Benchmark for ScNbN2 (P63/mmc)

Lattice constant c
- calculated, r²SCAN: 10.61 Å
- lab: 10.57 Å (ScMN2-type (inverse MAX phase), powder X-ray diffraction)

Lattice constant a
- calculated, r²SCAN: 3.072 Å
- lab: 3.063 Å (ScMN2-type (inverse MAX phase), powder X-ray diffraction)